| crystal | symmetry | system | theory | remark | surface energy γ [J m⁻²] |
|---|---|---|---|---|---|
| C40 TaSi2 | P6422 | (0001) surface, 6.6 Å film | LDA | doubtful: it includes the strain energy of another functional's geometry | 2.68 |